Calculated properties

At the one-shot HSE06 on r2SCAN+rVV10 orbitals and geometries level, the 5-cation-layer unsupported (011) slab of polar Pmn2_1 HfO2 (indexed on a 3.4 × 5.1 × 3.8 Å cell, with 1 × (F⁻ added on the positive face and O replaced by F on the negative face) per 43 Å² cell) (remark: not checked against measurements; includes the effect of the field from its faces' net charge; it may have no barrier to the lower form; only metastable) shows an excess energy per surface area (mean of both faces, relative to the crystal and free HF and H2O at 0 K) of 0.731 J/m² and an energy relative to the bulk monoclinic (P21/c) phase and free HF and H2O at 0 K of 334.3 meV per cation.
At the HSE06 on r2SCAN+rVV10 geometries level, a free-standing (001) film of 6 cation layers cut from polar orthorhombic (Pca21) ZrO2 (polar axis c, with 3 H2O taken up on each face per 27 Å² cell, faces named by its polarization as cut) (remark: not checked against measurements; the film left that phase as it relaxed, and what it became depends on the search) shows an excess energy per surface area (mean of both faces, relative to the crystal and free H2O at 0 K) of -0.432 J/m² and an energy relative to the bulk monoclinic (P21/c) phase and free H2O at 0 K of -57.4 meV per cation.
According to one-shot HSE06 on r2SCAN+rVV10 orbitals and geometries, a vacuum-separated Hf0.5Zr0.5O2 (101) slab containing 4 cation planes and constructed from the non-centrosymmetric orthorhombic structure (space group Pca2_1) (polar axis c, Hf and Zr in alternate planes, bare) (remark: not checked against measurements; includes the effect of the field from its faces' net charge) has an excess energy per surface area (mean of both faces, relative to the crystal) of 1.696 J/m² and an energy relative to the bulk monoclinic (P21/c) phase of 1040.3 meV per cation.